With HSE12s, we obtain for a neutral O vacancy (site 2 of 2) in O$_{6}$PbSc$_{2}$Zr (space group R3) (30-atom host supercell) a calculated largest gap near E$_{F}$ of 2.251 eV and a calculated HOMO-LUMO energy gap ΔE$_{HL}$ of 1.355 eV.
With HSEsol, we obtain for Al on the In site in GaInSb$_{2}$ (space group Pmc2$_{1}$) (on 1 of 8 sublattice sites) a calculated largest gap near E$_{F}$ of 0.473 eV and a calculated HOMO-LUMO energy gap ΔE$_{HL}$ of 0.473 eV. Experiment gives undoped Ga0.5In0.5Sb (alloy, F-43m) a band gap of 0.34 eV.
With HSE06 hybrid DFT, we obtain for a neutral Al-on-Cu antisite in CuCdAlS3 (space group Cm) (36-atom cell) a calculated largest gap near E$_{F}$ of 1.743 eV and a calculated HOMO-LUMO energy gap ΔE$_{HL}$ of 0.000 eV.
With HSE06 hybrid DFT, we obtain for SeTe$_{3}$W$_{2}$ (space group P$\bar{3}$m1) a calculated largest gap near E$_{F}$ of 0.880 eV and a calculated HOMO-LUMO energy gap ΔE$_{HL}$ of 0.880 eV.
Calculations on a neutral S vacancy (site 2 of 3) in WMo3S3Te5 (space group Pm) (24-atom cell) with r2SCAN+rVV10 yield a calculated largest gap near E$_{F}$ of 0.262 eV and a calculated HOMO-LUMO energy gap ΔE$_{HL}$ of 0.262 eV.
Calculations on BaNiO3 (space group P63mc) with HSE06 hybrid DFT yield a calculated largest gap near E$_{F}$ of 3.334 eV and a calculated HOMO-LUMO energy gap ΔE$_{HL}$ of 3.334 eV.
Calculations on N substituting for S in RbTlS (space group P3m1) (1 in 9) with r2SCAN meta-GGA yield a calculated largest gap near E$_{F}$ of 0.676 eV and a calculated HOMO-LUMO energy gap ΔE$_{HL}$ of 0.676 eV.
Calculations on Mo substituting for Al in ZnAl2O4 spinel (space group Fd-3m) (1 in 8) with r2SCANh yield a calculated largest gap near E$_{F}$ of 2.780 eV, a calculated HOMO-LUMO energy gap ΔE$_{HL}$ of 2.780 eV, a total magnetic moment per cell of 3 Bohr magnetons and a largest single-site spin moment (m$_{max}$) of 1.926 Bohr magnetons.